1. orthorhombic Ba2SiO4 (No. 62): r²SCAN+U ΔSCF, scaled to measurement estimated energy of the first Ce³⁺ 4f–5d absorption band 3.79 eV
2. Ti3O (P63/mmc), (10-12) surface: r2SCAN work function Φ 3.88 eV